First-principles data

Q: What does the study of a defect (r2SCAN+rVV10, against HSE06's band edges) give for the point defect Zn(i) in orthorhombic SnAg2Te2Se [Cmc2_1]?
A: The defect's formation energy in mid-gap, under the growth that favours it is 1.65 eV and the interstitial's formation energy in mid-gap, from its element is 0.30 eV.